Simulation summary

[ωB97M-V/SMD//B3LYP-D4] transition state in the aqueous cleavage of the Si-C bond of Si(OH)3-C(SiH3)3 (a cluster model of SiC or SiCO) by water, 3 further explicit waters, in pure water, direct path with no adduct; at this point: Si-O forms, Si-C breaks and 4 H transfers: Si-C Wiberg bond order (bond to the leaving group) = 0.18, intrinsic atomic orbital charge on the central Si = 1.89 e, intrinsic atomic orbital charge on the leaving C = -1.51 e, Si-O Wiberg bond order (forming bond) = 0.64
[ωB97M-V/SMD//B3LYP-D4] second transition state in the aqueous cleavage of the Si-C bond of Si(OSiH3)2(OH)-CH3 (a cluster model of a low-k organosilicate) by acid hydrolysis with H3O⁺, 3 further explicit waters, etchant at 1 mol/L, dissociative path; at this point: Si-C forms and H transfer: Si-C Wiberg bond order (bond to the leaving group) = 0.12, intrinsic atomic orbital charge on the central Si = 1.98 e, intrinsic atomic orbital charge on the leaving C = -0.65 e
[ωB97M-V/SMD//B3LYP-D4] first transition state in the aqueous cleavage of the Si-C bond of Si(OH)3-CH2SiH3 (a cluster model of SiC or SiCO) by F⁻, 4 further explicit waters, etchant at 1 mol/L, associative path; at this point: Si-F forms: Si-C Wiberg bond order (bond to the leaving group) = 0.76, intrinsic atomic orbital charge on the central Si = 1.81 e, intrinsic atomic orbital charge on the leaving C = -1.11 e, Si-F Wiberg bond order (forming bond) = 0.22
[ωB97M-V/SMD//B3LYP-D4] intermediate in the aqueous cleavage of the Si-C bond of SiF3-CH3 (a cluster model of a low-k organosilicate) by F⁻, no further explicit waters, etchant at 1 mol/L, associative path; at this point: adduct: Si-C Wiberg bond order (bond to the leaving group) = 0.77, intrinsic atomic orbital charge on the central Si = 1.96 e, intrinsic atomic orbital charge on the leaving C = -0.95 e
[ωB97M-V/SMD//B3LYP-D4] second transition state in the aqueous cleavage of the Si-C bond of Si(OH)3-CH2SiH3 (a cluster model of SiC or SiCO) by OH⁻, 6 further explicit waters, etchant at 1 mol/L, associative path; at this point: Si-C breaks and H transfer: Si-C Wiberg bond order (bond to the leaving group) = 0.17, intrinsic atomic orbital charge on the central Si = 1.89 e, intrinsic atomic orbital charge on the leaving C = -1.24 e
[ωB97M-V/SMD//B3LYP-D4] intermediate in the aqueous cleavage of the Si-C bond of Si(CH3)3-CH3 (a cluster model of a low-k organosilicate) by water, 3 further explicit waters, in pure water, dissociative path; at this point: with the bond broken and nothing in its place: Si-C Wiberg bond order (bond to the leaving group) = 0.15, intrinsic atomic orbital charge on the central Si = 1.56 e, intrinsic atomic orbital charge on the leaving C = -0.63 e
[ωB97M-V/SMD//B3LYP-D4] the second transition state in the aqueous cleavage of the Si-C bond of SiF3-CH2SiH3 (a cluster model of SiC or SiCO) by OH⁻, 3 further explicit waters, etchant at 1 mol/L, associative path; at this point: Si-O forms, Si-C breaks and H transfer: Si-C Wiberg bond order (bond to the leaving group) = 0.32, intrinsic atomic orbital charge on the central Si = 1.94 e, intrinsic atomic orbital charge on the leaving C = -1.10 e, Si-O Wiberg bond order (forming bond) = 0.42
[ωB97M-V/SMD//B3LYP-D4] the first transition state in the aqueous cleavage of the Si-C bond of Si(OH)3-CH2SiH3 (a cluster model of SiC or SiCO) by HF2⁻, no further explicit waters, etchant at 1 mol/L, associative path; at this point: Si-F forms: Si-C Wiberg bond order (bond to the leaving group) = 0.75, intrinsic atomic orbital charge on the central Si = 1.81 e, intrinsic atomic orbital charge on the leaving C = -1.12 e, Si-F Wiberg bond order (forming bond) = 0.22
[ωB97M-V/SMD//B3LYP-D4] second transition state in the aqueous cleavage of the Si-C bond of Si(OH)3-C≡CH (a cluster model of a low-k film, as made or after a plasma) by OH⁻, 3 further explicit waters, etchant at 1 mol/L, associative path; at this point: Si-C breaks and H transfer: Si-C Wiberg bond order (bond to the leaving group) = 0.25, intrinsic atomic orbital charge on the central Si = 1.87 e, intrinsic atomic orbital charge on the leaving C = -0.55 e
[ωB97M-V/SMD//B3LYP-D4] first transition state in the aqueous cleavage of the Si-C bond of Si(CH3)3-CH3 (a cluster model of a low-k organosilicate) by water, 3 further explicit waters, in pure water, dissociative path; at this point: Si-C breaks and H transfer: Si-C Wiberg bond order (bond to the leaving group) = 0.27, intrinsic atomic orbital charge on the central Si = 1.54 e, intrinsic atomic orbital charge on the leaving C = -0.75 e
[ωB97M-V/SMD//B3LYP-D4] first transition state in the aqueous cleavage of the Si-C bond of Si(OH)3-CH2SiH3 (a cluster model of SiC or SiCO) by two HF, 3 further explicit waters, etchant at 1 mol/L, its parts already together, associative path; at this point: Si-F forms: Si-C Wiberg bond order (bond to the leaving group) = 0.77, intrinsic atomic orbital charge on the central Si = 1.82 e, intrinsic atomic orbital charge on the leaving C = -1.12 e, Si-F Wiberg bond order (forming bond) = 0.20
[ωB97M-V/SMD//B3LYP-D4] the intermediate in the aqueous cleavage of the Si-C bond of Si(OH)3-CH3 (a cluster model of a low-k organosilicate) by HF2⁻, 3 further explicit waters, etchant at 1 mol/L, associative path; at this point: adduct: Si-C Wiberg bond order (bond to the leaving group) = 0.78, intrinsic atomic orbital charge on the central Si = 1.81 e, intrinsic atomic orbital charge on the leaving C = -0.92 e, Si-F Wiberg bond order (new bond) = 0.44
[ωB97M-V/SMD//B3LYP-D4] second transition state in the aqueous cleavage of the Si-C bond of SiF3-CH3 (a cluster model of a low-k organosilicate) by HF, 6 further explicit waters, etchant at 1 mol/L, associative path; at this point: Si-O forms: Si-C Wiberg bond order (bond to the leaving group) = 0.76, intrinsic atomic orbital charge on the central Si = 1.91 e, intrinsic atomic orbital charge on the leaving C = -0.92 e, Si-O Wiberg bond order (forming bond) = 0.15
[ωB97M-V/SMD//B3LYP-D4] first transition state in the aqueous cleavage of the Si-C bond of Si(OSiH3)2(OH)-CH3 (a cluster model of a low-k organosilicate) by HF2⁻, 3 further explicit waters, etchant at 1 mol/L, associative path; at this point: Si-F forms and H transfer: Si-C Wiberg bond order (bond to the leaving group) = 0.81, intrinsic atomic orbital charge on the central Si = 1.82 e, intrinsic atomic orbital charge on the leaving C = -0.93 e, Si-F Wiberg bond order (forming bond) = 0.14
[ωB97M-V/SMD//B3LYP-D4] third transition state in the aqueous cleavage of the Si-C bond of SiF3-CH3 (a cluster model of a low-k organosilicate) by F⁻, 4 further explicit waters, etchant at 1 mol/L, associative path; at this point: Si-C breaks and H transfer: Si-C Wiberg bond order (bond to the leaving group) = 0.37, intrinsic atomic orbital charge on the central Si = 1.97 e, intrinsic atomic orbital charge on the leaving C = -0.91 e
[ωB97M-V/SMD//B3LYP-D4] second intermediate in Si–C bond cleavage of Si(NH2)3-CH2SiH3 (SiCN cluster model) by HF in water, 3 further explicit waters, etchant at 1 mol/L, associative path; at this point: adduct: Si-C Wiberg bond order (bond to the leaving group) = 0.69, intrinsic atomic orbital charge on the central Si = 1.69 e, intrinsic atomic orbital charge on the leaving C = -1.09 e
[ωB97M-V/SMD//B3LYP-D4] second intermediate in the aqueous cleavage of the Si-C bond of SiF3-CH3 (a cluster model of a low-k organosilicate) by HF2⁻, 3 further explicit waters, etchant at 1 mol/L, associative path; at this point: adduct: Si-C Wiberg bond order (bond to the leaving group) = 0.70, intrinsic atomic orbital charge on the central Si = 1.90 e, intrinsic atomic orbital charge on the leaving C = -0.93 e
[ωB97M-V/SMD//B3LYP-D4] intermediate in the aqueous cleavage of the Si-C bond of Si(OH)2F-CH2SiH3 (a cluster model of SiC or SiCO) by water, 3 further explicit waters, in pure water, associative path; at this point: adduct: Si-C Wiberg bond order (bond to the leaving group) = 0.75, intrinsic atomic orbital charge on the central Si = 1.81 e, intrinsic atomic orbital charge on the leaving C = -1.11 e
[ωB97M-V/SMD//B3LYP-D4] second transition state in the aqueous cleavage of the Si-C bond of Si(OH)3-CH2SiH3 (a cluster model of SiC or SiCO) by acid hydrolysis with H3O⁺, 4 further explicit waters, etchant at 1 mol/L, direct path with no adduct; at this point: Si-O forms, Si-C breaks and H transfer: Si-C Wiberg bond order (bond to the leaving group) = 0.22, intrinsic atomic orbital charge on the central Si = 1.95 e, intrinsic atomic orbital charge on the leaving C = -0.96 e, Si-O Wiberg bond order (forming bond) = 0.05
[ωB97M-V/SMD//B3LYP-D4] intermediate in the aqueous cleavage of the Si-C bond of Si(CH3)3-CH3 (a cluster model of a low-k organosilicate) by acid hydrolysis with H3O⁺, 3 further explicit waters, etchant at 1 mol/L, dissociative path; at this point: with the bond broken and nothing in its place: Si-C Wiberg bond order (bond to the leaving group) = 0.15, intrinsic atomic orbital charge on the central Si = 1.57 e, intrinsic atomic orbital charge on the leaving C = -0.64 e
[ωB97M-V/SMD//B3LYP-D4] intermediate in the aqueous cleavage of the Si-C bond of Si(CH2SiH3)2F-CH2SiH3 (a cluster model of SiC or SiCO) by F⁻, 3 further explicit waters, etchant at 1 mol/L, associative path; at this point: adduct: Si-C Wiberg bond order (bond to the leaving group) = 0.79, intrinsic atomic orbital charge on the central Si = 1.59 e, intrinsic atomic orbital charge on the leaving C = -1.07 e
[ωB97M-V/SMD//B3LYP-D4] second transition state in the aqueous cleavage of the Si-C bond of SiF3-CH3 (a cluster model of a low-k organosilicate) by water, 3 further explicit waters, in pure water, associative path; at this point: Si-C breaks and 2 H transfers: Si-C Wiberg bond order (bond to the leaving group) = 0.44, intrinsic atomic orbital charge on the central Si = 1.98 e, intrinsic atomic orbital charge on the leaving C = -0.88 e
[ωB97M-V/SMD//B3LYP-D4] first transition state in the aqueous cleavage of the Si-C bond of Si(OH)2-CH2 in the ring Si(OH)2CH2(SiH2CH2)2 (a cluster model of SiC or SiCO) by F⁻, 3 further explicit waters, etchant at 1 mol/L, associative path; at this point: Si-F forms: Si-C Wiberg bond order (bond to the leaving group) = 0.79, intrinsic atomic orbital charge on the central Si = 1.70 e, intrinsic atomic orbital charge on the leaving C = -1.11 e, Si-F Wiberg bond order (forming bond) = 0.17
[ωB97M-V/SMD//B3LYP-D4] intermediate in the aqueous cleavage of the Si-C bond of Si(OH)3-CH2SiH3 (a cluster model of SiC or SiCO) by water (helped by NH3), 3 further explicit waters, etchant at 1 mol/L, associative path; at this point: adduct: Si-C Wiberg bond order (bond to the leaving group) = 0.73, intrinsic atomic orbital charge on the central Si = 1.76 e, intrinsic atomic orbital charge on the leaving C = -1.11 e